According to derived from HSE06, and from the study of doping limits (r2SCAN, against HSE06's band edges), BaSn3O4 (space group P-62c) has a span between the two doping limits of 1.83 eV. At the derived from HSE06, and from the study of doping limits (r2SCAN, against HSE06's band edges) level, KAgTe (space group P4/nmm) shows a span between the two doping limits of 1.29 eV. According to derived from HSE06, and from the study of doping limits (r2SCAN, against HSE06's band edges), rutile SnO2 (space group P42/mnm) has a span between the two doping limits of 4.86 eV. At the derived from HSE06, and from the study of doping limits (r2SCAN, against HSE06's band edges) level, GaAlAsP (space group R3m) shows a span between the two doping limits of 2.72 eV. At the derived from HSE06, and from the study of doping limits (r2SCAN+rVV10, against HSE06's band edges) level, AgCuIn2Se4 (space group I-4) shows a span between the two doping limits of 0.89 eV. According to derived from HSE06, and from the study of doping limits (r2SCAN, against HSE06's band edges), ZrSnO4 (space group Cmmm) has a span between the two doping limits of 3.55 eV. At the derived from HSE06, and from the study of doping limits (r2SCAN+rVV10, against HSE06's band edges) level, defect chalcopyrite ZnAl2Te4 shows a span between the two doping limits of 1.39 eV. According to derived from HSE06, and from the study of doping limits (r2SCAN, against HSE06's band edges), TiSn4O10 (space group P-1) has a span between the two doping limits of 3.40 eV. At the derived from HSE06, and from the study of doping limits (r2SCAN, against HSE06's band edges) level, Sc4N2S3 (space group C2/m) shows a span between the two doping limits of 1.84 eV. According to derived from HSE06, and from the study of doping limits (r2SCAN+rVV10, against HSE06's band edges), Cu2GeTeSe2 (space group Imm2) has a span between the two doping limits of 0.95 eV. According to derived from HSE06, and from the study of doping limits (r2SCAN, against HSE06's band edges), stannite CuZn2InS4 has a span between the two doping limits of 1.19 eV. According to derived from HSE06, and from the study of doping limits (r2SCAN+rVV10, against HSE06's band edges), Ge3Te2Se (space group P3m1) has a span between the two doping limits of 0.55 eV. At the derived from HSE06, and from the study of doping limits (r2SCAN+rVV10, against HSE06's band edges) level, HgZnSn2As4 (space group I-4) shows a span between the two doping limits of 0.64 eV. According to derived from HSE06+D3, and from the study of doping limits (r2SCAN, against HSE06's band edges), Al2GeTe (space group I-42d) has a span between the two doping limits of 1.07 eV. According to derived from HSE06, and from the study of doping limits (r2SCAN, against HSE06's band edges), α-Zn2V2O7 (space group C2/c) has a span between the two doping limits of 2.60 eV. According to derived from HSE06, and from the study of doping limits (r2SCAN, against HSE06's band edges), AgAlSeS (space group Cc) has a span between the two doping limits of 1.67 eV.